Within GGA-PBEsol, a neutral La vacancy in tetragonal MgLa$_2$Pd$_2$ (P4/mbm) (30-atom supercell, elemental reference states) is found to have a formation energy E$_f$ of 3.2 eV.